DFT results

Compound, Symmetry, Method, Result
Ca₂Y₃Mg₂, "Cmmm, no. 65", r2SCAN meta-GGA, zz component of the Ca electric-field-gradient tensor in its principal axis system 0.68 ×10²¹ V/m²; electric field gradient asymmetry η at the calcium nucleus 0.19; modulus of the calcium nuclear quadrupole coupling e²Qq/h 0.668 MHz; position of the highest-frequency peak in the calcium NQR spectrum 0.143 MHz; zz component of the Mg electric-field-gradient tensor in its principal axis system 0.20 ×10²¹ V/m²; electric field gradient asymmetry η at the magnesium nucleus 0.42
FrInPb, "P4/nmm, no. 129", r2SCAN meta-GGA, zz component of the Fr electric-field-gradient tensor in its principal axis system 0.10 ×10²¹ V/m²; electric field gradient asymmetry η at the francium nucleus 0.00; zz component of the In electric-field-gradient tensor in its principal axis system -6.99 ×10²¹ V/m²; electric field gradient asymmetry η at the indium nucleus 0.00; modulus of the indium nuclear quadrupole coupling e²Qq/h 130 MHz; position of the highest-frequency peak in the indium NQR spectrum 21.7 MHz
CaAgAl₃, "I4mm, no. 107", r2SCAN meta-GGA, R(450 nm) 58 %; R(550 nm) 55 %; R(633 nm) 58 %; R(650 nm) 57 %
TaFe2Pd9, P4/mmm, r2SCAN meta-GGA, N_5d(EF) of Ta in states/(eV·Ta atom) 0.21; N_3d(EF) of Fe in states/(eV·Fe atom) 0.31; N_4d(EF) of Pd in states/(eV·Pd atom) 0.19